{"formula": "zincblende SiGe", "measured": "Si0.5Ge0.5 (alloy, amorphous): optical gap 1.45 eV (film, hydrogenated a-Si,Ge:H, about 50 at.% Ge, glow discharge, Tauc plot)", "xc": "LDA", "calculated energy band gap [eV]": 0.49}
{"formula": "Ba2PbSn3O9", "sg": "P4/mmm", "case": "+2% uniaxial strain along [100]", "xc": "r2SCAN", "c-axis lattice parameter [angstrom]": 12.29, "ρ_calc [g/cm^3]": 7.707, "average nearest-neighbor distance ⟨dNN⟩ [angstrom]": 2.225, "smallest first-neighbour distance of oxygen [angstrom]": 2.022, "longest O–X distance (X = first-shell neighbor) [angstrom]": 2.100, "average Poisson strain [%]": -0.471}
{"formula": "LaYAl2O6", "sg": "I-42m", "case": "-1.6% uniaxial strain along [100]", "xc": "r2SCAN", "electron band mass [m_0]": 0.63}
{"formula": "HgCd2S2Se", "sg": "P3m1", "xc": "PBEsol", "remark": "doubtful", "G_Hill [GPa]": 15.06, "Young's modulus (Voigt–Reuss–Hill average) [GPa]": 41.56, "elastic modulus C11 [GPa]": 82.58, "elastic modulus C12 [GPa]": 48.35, "elastic modulus C13 [GPa]": 41.84, "elastic modulus C33 [GPa]": 89.47}
{"formula": "HgZnSiS4", "sg": "I-4", "case": "on the lattice of HgZnSiSe4", "xc": "PBE", "G_Hill [GPa]": 18.48, "Young's modulus (Voigt–Reuss–Hill average) [GPa]": 43.66, "elastic modulus C11 [GPa]": 38.45, "elastic modulus C12 [GPa]": 9.99, "elastic modulus C13 [GPa]": 16.49}
{"formula": "Si2GeSn", "sg": "P3m1", "case": "+0.8% uniaxial strain along [11-20]", "xc": "PET-MAD-S 1.6 (machine-learned potential)", "total energy per atom referenced to zero strain [meV per atom]": 0.375, "uniaxial stress (tension positive) [GPa]": 0.698}
{"formula": "Ga2AlN3", "sg": "P3m1", "case": "+2% biaxial strain in the (11-20) plane", "xc": "PET-OMAD-S (machine-learned potential)", "total energy per atom referenced to zero strain [meV per atom]": 10.11, "avg. in-plane stress (+ = tension) [GPa]": 7.239}
{"formula": "ScIn2N3", "sg": "P3m1", "xc": "PBEsol", "remark": "doubtful", "static dielectric constant": 14.0}
{"formula": "SnPtS2Se2", "sg": "P2/m", "xc": "PBE", "calculated energy band gap [eV]": 0.26}
{"formula": "RbMn3NbO9", "sg": "Pmn2_1", "xc": "PBE+U", "net magnetic moment μ [μB/atom]": 0.64}
{"formula": "Ba2ZrTiO6", "sg": "Fm-3m", "xc": "r2SCAN", "frequency of the lowest Γ-point optical mode (negative values denote imaginary frequencies) [cm-1]": 120.3, "one-third of the trace of the high-frequency dielectric tensor": 5.130, "mean long-wavelength refractive index": 2.265, "extraordinary minus ordinary refractive index": 0.000}
{"formula": "CuS", "sg": "F-43m", "xc": "r2SCAN+D3(BJ)", "density of states within about 0.2 eV of the Fermi energy [states/eV per atom]": 0.781, "average Fermi velocity [10⁵ m/s]": 5.156, "relative total energy (P63/mmc phase taken as zero) [meV per atom]": 20.58}
{"formula": "InScO3", "sg": "Pm-3m", "xc": "SevenNet-l3i5 (machine-learned potential)", "mean atomic volume [Å³/atom]": 13.5}
{"formula": "HgGeSb2Te5", "sg": "P3m1", "xc": "PW91", "remark": "doubtful: it includes the strain energy of another functional's geometry", "formation energy per atom [eV atom⁻¹]": -0.09}
{"formula": "FeCoPd2", "sg": "Fm-3m", "xc": "PBE", "density of states within about 0.2 eV of the Fermi energy [states/eV per atom]": 1.470, "average Fermi velocity [10⁵ m/s]": 2.236, "degree of spin polarisation around EF [%]": -86.57, "maximum local spin moment [μB]": 3.025}
{"formula": "BC2As", "sg": "Pmm2", "case": "+1% biaxial strain in the (100) plane", "xc": "PET-MAD-S 1.6 (machine-learned potential)", "frequency of the lowest Γ-point optical mode (negative values denote imaginary frequencies) [cm-1]": 358.6}
{"formula": "InAlSb2", "sg": "Cm", "case": "+2% uniaxial strain along [001]", "xc": "PBEsol", "electron band mass [m_0]": 0.04}
{"formula": "VGeSi", "sg": "Fdd2", "xc": "SCAN", "density of states within about 0.2 eV of the Fermi energy [states/eV per atom]": 0.533}
{"formula": "Ag5Cl3I2", "sg": "Immm", "case": "+3% biaxial strain in the (001) plane", "xc": "PBEsol", "total energy per atom referenced to zero strain [meV per atom]": 6.538, "avg. in-plane stress (+ = tension) [GPa]": 1.543}
{"formula": "ZrSiC2", "sg": "R3m", "xc": "GLLB-SC", "harmonic mean of the directional hole effective masses [m_0]": 0.863}
{"formula": "CsMnAlF6", "sg": "Imma", "xc": "PBE+U", "formation energy per atom [eV atom⁻¹]": -3.46}
{"formula": "MoIrAgCu", "sg": "P3m1", "xc": "MACE-MPA-0 (machine-learned potential)", "G_Hill [GPa]": 50.76, "Young's modulus (Voigt–Reuss–Hill average) [GPa]": 137.2, "elastic modulus C11 [GPa]": 258.0, "elastic modulus C12 [GPa]": 145.2, "elastic modulus C13 [GPa]": 90.55, "elastic modulus C33 [GPa]": 228.9}
{"formula": "cubic PbTiO3", "sg": "Pm-3m", "measured": "PbTiO3 (P4mm): Young's modulus 81 GPa (298 K); PbTiO3 (perovskite, P4mm): Poisson's ratio 0.2 (ceramic, approximate)", "xc": "PET-OMAD-S (machine-learned potential)", "G_Hill [GPa]": 91.62, "Young's modulus (Voigt–Reuss–Hill average) [GPa]": 234.2, "relative total energy (R3m phase taken as zero) [meV per atom]": 11.80, "polycrystalline Poisson's ratio ν (Hill average)": 0.278, "speed of sound (longitudinal, polycrystalline) [km/s]": 5.974, "isotropic aggregate VS [km/s]": 3.311}
{"formula": "rocksalt HfN", "sg": "Fm-3m", "xc": "PBE", "density of states within about 0.2 eV of the Fermi energy [states/eV per atom]": 0.311, "average Fermi velocity [10⁵ m/s]": 10.71}
{"formula": "HfZrO3Te", "case": "two-dimensional crystal, -1% uniaxial strain along a shortest lattice vector", "xc": "HSE06@PBE", "calculated energy band gap [eV]": 1.47}
{"formula": "RhPt", "sg": "R-3m", "case": "+3.6% shear strain between [1-100] and [11-20]", "xc": "r2SCAN", "density of states within about 0.2 eV of the Fermi energy [states/eV per atom]": 1.626, "average Fermi velocity [10⁵ m/s]": 4.382, "total energy per atom referenced to zero strain [meV per atom]": 5.475, "σ_shear [GPa]": 3.489}
{"formula": "Sr2HfPbO6", "sg": "Fm-3m", "case": "at 5 GPa", "xc": "PET-OMAD-S (machine-learned potential)", "mean atomic volume [Å³/atom]": 13.9}
{"formula": "CsSrBr3", "sg": "Pnma", "xc": "HSE06@PBE", "calculated energy band gap [eV]": 5.60}
{"formula": "HfPtS2Se2", "sg": "Pm", "case": "+1.5% shear strain between [010] and [100]", "xc": "PBE+D3(BJ)", "average nearest-neighbor distance ⟨dNN⟩ [angstrom]": 2.478, "smallest first-neighbour distance of sulfur [angstrom]": 2.413, "longest S–X distance (X = first-shell neighbor) [angstrom]": 2.579}
{"formula": "HfVO4", "sg": "P4/mmm", "xc": "TPSS", "density of states within about 0.2 eV of the Fermi energy [states/eV per atom]": 0.270, "degree of spin polarisation around EF [%]": 99.89, "maximum local spin moment [μB]": 1.055}
{"formula": "Mo2SiGe3", "sg": "Pm", "case": "at 10 GPa", "xc": "PW91", "density of states within about 0.4 eV of the Fermi energy [states/eV per atom]": 0.132}
{"formula": "Fe2Pt3Ni3", "sg": "P-4m2", "xc": "AM05", "remark": "doubtful: it includes the strain energy of another functional's geometry", "formation energy per atom [eV atom⁻¹]": -0.16}